Simulation summary

At the PBEsol + Boltzmann transport with a constant relaxation time level, CaMgPb (space group Pnma) (r2SCAN structure, axes b < a < c) (remark: the same calculation in r2SCAN missed its lab check on Hall coefficients for a constant mean free path; its Fermi surface is small, so slight doping could change this greatly) shows an ordinary Hall coefficient for B ∥ a and ω_cτ ≪ 1 at 295 K (R_H < 0 for electrons) of 22.5 ×10⁻¹⁰ m³/C, an ordinary Hall coefficient R_0 at 295 K in a weak field parallel to b (negative for electron-like carriers) of 43.2 ×10⁻¹⁰ m³/C, a 295 K low-field ordinary Hall coefficient (B along c, electrons negative, holes positive) of 105 ×10⁻¹⁰ m³/C and a direction-averaged ordinary low-field Hall coefficient R_H at 295 K (negative for electrons) of 56.9 ×10⁻¹⁰ m³/C. At the LAK + Boltzmann transport with a constant mean free path level, Rh3YSi2 (space group P6/mmm) (r²SCAN geometry) (remark: the same calculation in r2SCAN missed its lab check; so anisotropic that a polycrystal's value can lie far from the mean) shows an ordinary Hall coefficient for B ∥ a and ω_cτ ≪ 1 at 295 K (R_H < 0 for electrons) of 0.254 ×10⁻¹⁰ m³/C, a 295 K low-field ordinary Hall coefficient (B along c, electrons negative, holes positive) of -11.3 ×10⁻¹⁰ m³/C and a direction-averaged ordinary low-field Hall coefficient R_H at 295 K (negative for electrons) of -3.61 ×10⁻¹⁰ m³/C. At the LAK + Boltzmann transport with a constant mean free path level, Pd2LuSi2 (space group I4/mmm) (r²SCAN geometry) (remark: the same calculation in r2SCAN missed its lab check) shows an ordinary Hall coefficient for B ∥ a and ω_cτ ≪ 1 at 295 K (R_H < 0 for electrons) of 1.39 ×10⁻¹⁰ m³/C, a 295 K low-field ordinary Hall coefficient (B along c, electrons negative, holes positive) of -1.00 ×10⁻¹⁰ m³/C and a direction-averaged ordinary low-field Hall coefficient R_H at 295 K (negative for electrons) of 0.593 ×10⁻¹⁰ m³/C. According to HSE06 + Boltzmann transport with a constant mean free path, Ta9Ni2S6 (space group P-62m) (r²SCAN geometry) (remark: the same calculation in r2SCAN missed its lab check; so anisotropic that a polycrystal's value can lie far from the mean) has an ordinary Hall coefficient for B ∥ a and ω_cτ ≪ 1 at 295 K (R_H < 0 for electrons) of -9.15 ×10⁻¹⁰ m³/C, a 295 K low-field ordinary Hall coefficient (B along c, electrons negative, holes positive) of 54.9 ×10⁻¹⁰ m³/C and a direction-averaged ordinary low-field Hall coefficient R_H at 295 K (negative for electrons) of 12.2 ×10⁻¹⁰ m³/C. At the HSE06 + Boltzmann transport with a constant mean free path level, skutterudite Os4LaP12 (r²SCAN geometry) (remark: the same calculation in r2SCAN missed its lab check) shows an ordinary Hall coefficient for ω_cτ ≪ 1 at 295 K (R_H < 0 for electrons) of 8.67 ×10⁻¹⁰ m³/C. At the HSE06 + Boltzmann transport with a constant mean free path level, LaCuPb (space group P63/mmc) (r2SCAN structure) (remark: the same calculation in r2SCAN missed its lab check; the mean Hall coefficient's sign depends on the scattering that is assumed; so anisotropic that a polycrystal's value can lie far from the mean) shows an ordinary Hall coefficient for B ∥ a and ω_cτ ≪ 1 at 295 K (R_H < 0 for electrons) of -6.29 ×10⁻¹⁰ m³/C, a 295 K low-field ordinary Hall coefficient (B along c, electrons negative, holes positive) of -1.08 ×10⁻¹⁰ m³/C and a direction-averaged ordinary low-field Hall coefficient R_H at 295 K (negative for electrons) of -4.55 ×10⁻¹⁰ m³/C. According to PBEsol + Boltzmann transport with a constant mean free path, AgPt5Si (space group P4/mmm) (r²SCAN geometry) (remark: the same calculation in r2SCAN missed its lab check; the mean Hall coefficient's sign depends on the scattering that is assumed; may not be converged) has an ordinary Hall coefficient for B ∥ a and ω_cτ ≪ 1 at 295 K (R_H < 0 for electrons) of 0.698 ×10⁻¹⁰ m³/C, a 295 K low-field ordinary Hall coefficient (B along c, electrons negative, holes positive) of 0.487 ×10⁻¹⁰ m³/C and a direction-averaged ordinary low-field Hall coefficient R_H at 295 K (negative for electrons) of 0.628 ×10⁻¹⁰ m³/C. At the r2SCAN + Boltzmann transport with a constant relaxation time level, C14 Laves phase Na2K (r²SCAN geometry) (remark: this method missed its lab check on Hall coefficients for a constant mean free path; a lower, magnetic state may exist) shows an ordinary Hall coefficient for B ∥ a and ω_cτ ≪ 1 at 295 K (R_H < 0 for electrons) of -3.15 ×10⁻¹⁰ m³/C, a 295 K low-field ordinary Hall coefficient (B along c, electrons negative, holes positive) of -2.07 ×10⁻¹⁰ m³/C and a direction-averaged ordinary low-field Hall coefficient R_H at 295 K (negative for electrons) of -2.79 ×10⁻¹⁰ m³/C. According to LAK + Boltzmann transport with a constant mean free path, AgLuSi (space group P-62m) (r²SCAN geometry) (remark: the same calculation in r2SCAN missed its lab check; so anisotropic that a polycrystal's value can lie far from the mean) has an ordinary Hall coefficient for B ∥ a and ω_cτ ≪ 1 at 295 K (R_H < 0 for electrons) of -40.2 ×10⁻¹⁰ m³/C, a 295 K low-field ordinary Hall coefficient (B along c, electrons negative, holes positive) of 67.1 ×10⁻¹⁰ m³/C and a direction-averaged ordinary low-field Hall coefficient R_H at 295 K (negative for electrons) of -4.41 ×10⁻¹⁰ m³/C. At the r2SCAN + Boltzmann transport with a constant relaxation time level, AlPd2 (space group Pnma) (after r2SCAN structural relaxation, unit cell with b < a < c) (remark: this method missed its lab check on Hall coefficients for a constant mean free path; the mean Hall coefficient's sign depends on the scattering that is assumed) shows an ordinary Hall coefficient for B ∥ a and ω_cτ ≪ 1 at 295 K (R_H < 0 for electrons) of 1.84 ×10⁻¹⁰ m³/C, an ordinary Hall coefficient R_0 at 295 K in a weak field parallel to b (negative for electron-like carriers) of -0.340 ×10⁻¹⁰ m³/C, a 295 K low-field ordinary Hall coefficient (B along c, electrons negative, holes positive) of 1.97 ×10⁻¹⁰ m³/C and a direction-averaged ordinary low-field Hall coefficient R_H at 295 K (negative for electrons) of 1.16 ×10⁻¹⁰ m³/C. According to r2SCAN with spin–orbit coupling + Boltzmann transport with a constant relaxation time, AgLi2Ge (space group R-3m) (r²SCAN geometry) (remark: the same calculation in r2SCAN missed its lab check on Hall coefficients for a constant mean free path; so anisotropic that a polycrystal's value can lie far from the mean) has an ordinary Hall coefficient for B ∥ a and ω_cτ ≪ 1 at 295 K (R_H < 0 for electrons) of 0.533 ×10⁻¹⁰ m³/C, a 295 K low-field ordinary Hall coefficient (B along c, electrons negative, holes positive) of 4.33 ×10⁻¹⁰ m³/C and a direction-averaged ordinary low-field Hall coefficient R_H at 295 K (negative for electrons) of 1.80 ×10⁻¹⁰ m³/C. According to PBEsol + Boltzmann transport with a constant relaxation time, Zr5Sb3As (space group P6_3/mcm) (r²SCAN geometry) (remark: the same calculation in r2SCAN missed its lab check on Hall coefficients for a constant mean free path; a component's sign depends on the scattering that is assumed) has an ordinary Hall coefficient for B ∥ a and ω_cτ ≪ 1 at 295 K (R_H < 0 for electrons) of -7.58 ×10⁻¹⁰ m³/C, a 295 K low-field ordinary Hall coefficient (B along c, electrons negative, holes positive) of -2.13 ×10⁻¹⁰ m³/C and a direction-averaged ordinary low-field Hall coefficient R_H at 295 K (negative for electrons) of -5.76 ×10⁻¹⁰ m³/C. According to r2SCAN with spin–orbit coupling + Boltzmann transport with a constant mean free path, Rh3YC (space group Pm-3m) (r²SCAN geometry) (remark: the same calculation in r2SCAN missed its lab check; the mean Hall coefficient's sign depends on the scattering that is assumed) has an ordinary Hall coefficient for ω_cτ ≪ 1 at 295 K (R_H < 0 for electrons) of -10.5 ×10⁻¹⁰ m³/C. According to HSE06 + Boltzmann transport with a constant relaxation time, Sn3AuNa2 (space group P6_3/mmc) (r²SCAN geometry) (remark: the same calculation in r2SCAN missed its lab check on Hall coefficients for a constant mean free path; the mean Hall coefficient's sign depends on the scattering that is assumed) has an ordinary Hall coefficient for B ∥ a and ω_cτ ≪ 1 at 295 K (R_H < 0 for electrons) of 10.6 ×10⁻¹⁰ m³/C, a 295 K low-field ordinary Hall coefficient (B along c, electrons negative, holes positive) of 15.6 ×10⁻¹⁰ m³/C and a direction-averaged ordinary low-field Hall coefficient R_H at 295 K (negative for electrons) of 12.3 ×10⁻¹⁰ m³/C. According to LAK + Boltzmann transport with a constant relaxation time, IrTiGe (space group Pnma) (after r2SCAN structural relaxation, unit cell with b < a < c) (remark: the same calculation in r2SCAN missed its lab check on Hall coefficients for a constant mean free path) has an ordinary Hall coefficient for B ∥ a and ω_cτ ≪ 1 at 295 K (R_H < 0 for electrons) of -1.16 ×10⁻¹⁰ m³/C, an ordinary Hall coefficient R_0 at 295 K in a weak field parallel to b (negative for electron-like carriers) of 1.12 ×10⁻¹⁰ m³/C, a 295 K low-field ordinary Hall coefficient (B along c, electrons negative, holes positive) of -0.881 ×10⁻¹⁰ m³/C and a direction-averaged ordinary low-field Hall coefficient R_H at 295 K (negative for electrons) of -0.306 ×10⁻¹⁰ m³/C. At the r2SCAN + Boltzmann transport with a constant mean free path level, hexagonal AlPdY (r²SCAN geometry) (remark: this method missed its lab check; may not be converged; the bands' parts of the mean Hall coefficient nearly cancel, so unequal scattering could change even its sign; so anisotropic that a polycrystal's value can lie far from the mean) shows an ordinary Hall coefficient for B ∥ a and ω_cτ ≪ 1 at 295 K (R_H < 0 for electrons) of 0.617 ×10⁻¹⁰ m³/C, a 295 K low-field ordinary Hall coefficient (B along c, electrons negative, holes positive) of 0.302 ×10⁻¹⁰ m³/C and a direction-averaged ordinary low-field Hall coefficient R_H at 295 K (negative for electrons) of 0.512 ×10⁻¹⁰ m³/C. At the LAK + Boltzmann transport with a constant mean free path level, Pd3CaO4 (space group Pm-3n) (r²SCAN geometry) (remark: the same calculation in r2SCAN missed its lab check; it has a gap, or nearly one, in some functional, so may be no metal) shows an ordinary Hall coefficient for ω_cτ ≪ 1 at 295 K (R_H < 0 for electrons) of 22.1 ×10⁻¹⁰ m³/C. According to HSE06 + Boltzmann transport with a constant mean free path, Cu4CsS3 (space group P4/mmm) (r²SCAN geometry) (remark: the same calculation in r2SCAN missed its lab check; so anisotropic that a polycrystal's value can lie far from the mean; numerically unsure, as it hardly conducts in one direction) has an ordinary Hall coefficient for B ∥ a and ω_cτ ≪ 1 at 295 K (R_H < 0 for electrons) of 3.75 ×10⁻¹⁰ m³/C, a 295 K low-field ordinary Hall coefficient (B along c, electrons negative, holes positive) of 8.39 ×10⁻¹⁰ m³/C and a direction-averaged ordinary low-field Hall coefficient R_H at 295 K (negative for electrons) of 5.30 ×10⁻¹⁰ m³/C. At the PBEsol + Boltzmann transport with a constant mean free path level, InNi2La2 (space group P4/mbm) (r²SCAN geometry) (remark: the same calculation in r2SCAN missed its lab check; the mean Hall coefficient's sign depends on the scattering that is assumed) shows an ordinary Hall coefficient for B ∥ a and ω_cτ ≪ 1 at 295 K (R_H < 0 for electrons) of 2.10 ×10⁻¹⁰ m³/C, a 295 K low-field ordinary Hall coefficient (B along c, electrons negative, holes positive) of 1.30 ×10⁻¹⁰ m³/C and a direction-averaged ordinary low-field Hall coefficient R_H at 295 K (negative for electrons) of 1.83 ×10⁻¹⁰ m³/C. At the r2SCAN + Boltzmann transport with electron-phonon scattering level, Heusler GaNi2Sc (remark: this method missed its lab check on Hall coefficients for a constant mean free path) shows an ordinary Hall coefficient for ω_cτ ≪ 1 at 295 K (R_H < 0 for electrons) of 1.42 ×10⁻¹⁰ m³/C and a phonon-limited μ_H(295 K) of 6.6 cm²/Vs. According to PBEsol + Boltzmann transport with a constant mean free path, CaIrIn4 (space group Pmma) (r2SCAN structure, axes b < c < a) (remark: the same calculation in r2SCAN missed its lab check) has an ordinary Hall coefficient for B ∥ a and ω_cτ ≪ 1 at 295 K (R_H < 0 for electrons) of 7.99 ×10⁻¹⁰ m³/C, an ordinary Hall coefficient R_0 at 295 K in a weak field parallel to b (negative for electron-like carriers) of 3.12 ×10⁻¹⁰ m³/C, a 295 K low-field ordinary Hall coefficient (B along c, electrons negative, holes positive) of 9.56 ×10⁻¹⁰ m³/C and a direction-averaged ordinary low-field Hall coefficient R_H at 295 K (negative for electrons) of 6.89 ×10⁻¹⁰ m³/C. At the r2SCAN + Boltzmann transport with a constant mean free path level, BiBa2 (space group I4/mmm) (r²SCAN geometry) (remark: this method missed its lab check; without dispersion, so weakly bound layers or chains may lie too far apart; the mean Hall coefficient's sign depends on the scattering that is assumed; the bands' parts of the mean Hall coefficient nearly cancel, so unequal scattering could change even its sign; so anisotropic that a polycrystal's value can lie far from the mean) shows an ordinary Hall coefficient for B ∥ a and ω_cτ ≪ 1 at 295 K (R_H < 0 for electrons) of -13.8 ×10⁻¹⁰ m³/C, a 295 K low-field ordinary Hall coefficient (B along c, electrons negative, holes positive) of -2.07 ×10⁻¹⁰ m³/C and a direction-averaged ordinary low-field Hall coefficient R_H at 295 K (negative for electrons) of -9.92 ×10⁻¹⁰ m³/C. According to LAK + Boltzmann transport with a constant mean free path, Ti3LiS6 (space group P-3m1) (r²SCAN geometry) (remark: the same calculation in r2SCAN missed its lab check; without dispersion, so weakly bound layers or chains may lie too far apart; so anisotropic that a polycrystal's value can lie far from the mean; numerically unsure, as it hardly conducts in one direction) has an ordinary Hall coefficient for B ∥ a and ω_cτ ≪ 1 at 295 K (R_H < 0 for electrons) of -7.91 ×10⁻¹⁰ m³/C, a 295 K low-field ordinary Hall coefficient (B along c, electrons negative, holes positive) of -8.82 ×10⁻¹⁰ m³/C and a direction-averaged ordinary low-field Hall coefficient R_H at 295 K (negative for electrons) of -8.21 ×10⁻¹⁰ m³/C. According to LAK + Boltzmann transport with a constant mean free path, Pb3AlZr5 (space group P6_3/mcm) (r²SCAN geometry) (remark: the same calculation in r2SCAN missed its lab check; the mean Hall coefficient's sign depends on the scattering that is assumed; so anisotropic that a polycrystal's value can lie far from the mean) has an ordinary Hall coefficient for B ∥ a and ω_cτ ≪ 1 at 295 K (R_H < 0 for electrons) of -2.59 ×10⁻¹⁰ m³/C, a 295 K low-field ordinary Hall coefficient (B along c, electrons negative, holes positive) of 1.76 ×10⁻¹⁰ m³/C and a direction-averaged ordinary low-field Hall coefficient R_H at 295 K (negative for electrons) of -1.14 ×10⁻¹⁰ m³/C. According to PBEsol + Boltzmann transport with a constant relaxation time, Sn2Cu2Sr (space group C2/m) (structure optimized with r2SCAN, axes chosen so that a > c > b) (remark: the same calculation in r2SCAN missed its lab check on Hall coefficients for a constant mean free path) has a direction-averaged ordinary low-field Hall coefficient R_H at 295 K (negative for electrons) of 1.66 ×10⁻¹⁰ m³/C. According to PBEsol + Boltzmann transport with a constant relaxation time, L11 AgSbTe2 (r²SCAN geometry) (remark: the same calculation in r2SCAN missed its lab check on Hall coefficients for a constant mean free path; without dispersion, so weakly bound layers or chains may lie too far apart; the lattice has imaginary phonons at 295 K in one or more functionals; the mean Hall coefficient's sign depends on the scattering that is assumed) has an ordinary Hall coefficient for B ∥ a and ω_cτ ≪ 1 at 295 K (R_H < 0 for electrons) of -9.57 ×10⁻¹⁰ m³/C, a 295 K low-field ordinary Hall coefficient (B along c, electrons negative, holes positive) of -5.71 ×10⁻¹⁰ m³/C and a direction-averaged ordinary low-field Hall coefficient R_H at 295 K (negative for electrons) of -8.29 ×10⁻¹⁰ m³/C. According to r2SCAN with spin–orbit coupling + Boltzmann transport with a constant mean free path, Au3Zr (space group Pmmn) (relaxed using the r2SCAN functional, a the shortest axis and b the longest) (remark: the same calculation in r2SCAN missed its lab check; the mean Hall coefficient's sign depends on the scattering that is assumed; so anisotropic that a polycrystal's value can lie far from the mean) has an ordinary Hall coefficient for B ∥ a and ω_cτ ≪ 1 at 295 K (R_H < 0 for electrons) of -0.478 ×10⁻¹⁰ m³/C, an ordinary Hall coefficient R_0 at 295 K in a weak field parallel to b (negative for electron-like carriers) of 0.664 ×10⁻¹⁰ m³/C, a 295 K low-field ordinary Hall coefficient (B along c, electrons negative, holes positive) of 0.496 ×10⁻¹⁰ m³/C and a direction-averaged ordinary low-field Hall coefficient R_H at 295 K (negative for electrons) of 0.227 ×10⁻¹⁰ m³/C. According to PBEsol + Boltzmann transport with a constant relaxation time, ε-CoSi (r²SCAN geometry) (remark: the same calculation in r2SCAN missed its lab check on Hall coefficients for a constant mean free path; may not be converged) has an ordinary Hall coefficient for ω_cτ ≪ 1 at 295 K (R_H < 0 for electrons) of -72.2 ×10⁻¹⁰ m³/C. According to r2SCAN + Boltzmann transport with a constant relaxation time, L12 Ir3Nb (r²SCAN geometry) (remark: this method missed its lab check on Hall coefficients for a constant mean free path) has an ordinary Hall coefficient for ω_cτ ≪ 1 at 295 K (R_H < 0 for electrons) of 3.28 ×10⁻¹⁰ m³/C. At the r2SCAN + Boltzmann transport with a constant mean free path level, IrSrP (space group P2_13) (r²SCAN geometry) (remark: this method missed its lab check) shows an ordinary Hall coefficient for ω_cτ ≪ 1 at 295 K (R_H < 0 for electrons) of 9.69 ×10⁻¹⁰ m³/C. At the PBEsol + Boltzmann transport with a constant mean free path level, Li2AgSn (space group Fm-3m) (r2SCAN structure) (remark: the same calculation in r2SCAN missed its lab check; the lattice has imaginary phonons at 295 K in one or more functionals) shows an ordinary Hall coefficient for ω_cτ ≪ 1 at 295 K (R_H < 0 for electrons) of 0.540 ×10⁻¹⁰ m³/C. At the LAK + Boltzmann transport with a constant relaxation time level, Ir4LaB4 (space group P4_2/n) (r²SCAN geometry) (remark: the same calculation in r2SCAN missed its lab check on Hall coefficients for a constant mean free path; so anisotropic that a polycrystal's value can lie far from the mean) shows an ordinary Hall coefficient for B ∥ a and ω_cτ ≪ 1 at 295 K (R_H < 0 for electrons) of 4.44 ×10⁻¹⁰ m³/C, a 295 K low-field ordinary Hall coefficient (B along c, electrons negative, holes positive) of -27.1 ×10⁻¹⁰ m³/C and a direction-averaged ordinary low-field Hall coefficient R_H at 295 K (negative for electrons) of -6.08 ×10⁻¹⁰ m³/C.